formula & system & theory & remark & C_Q (e²qQ/h) of ²H [MHz] & η (EFG) \\
\hline
a-In–Ga–Zn–O with cation ratio In:Ga:Zn = 4:2:3 & H atom (neighbours In at 1.73 Å (which has 3 O), In at 2.26 Å (5 O); nearest O at 2.44 and 3.11 Å) at an O vacancy holding two H (charge 0; as two H on metals; the missing O was bonded to 4 In; nearest metals In at 2.1 Å, In at 2.2 Å, In at 2.6 Å, In at 2.6 Å and In at 3.3 Å) & DFT (r2SCAN) & such values missed their lab check, which had only other elements; a learned potential made the glass & 0.064 & 0.15 \\
amorphous InGaZnO4 of low density (5.53 g/cm³) & H atom (of a hydroxyl; nearest O at 0.980 and 1.93 Å; its O has Ga at 1.87 Å (which has 4 O), In at 2.22 Å (6 O)) at interstitial H (charge +1; as a hydroxyl; nearest metals Ga at 2.4 Å, In at 2.7 Å, Ga at 2.8 Å, Zn at 2.9 Å and Ga at 2.9 Å) & DFT (r2SCAN) & such values missed their lab check, which had only other elements; a learned potential made the glass & 0.247 & 0.06 \\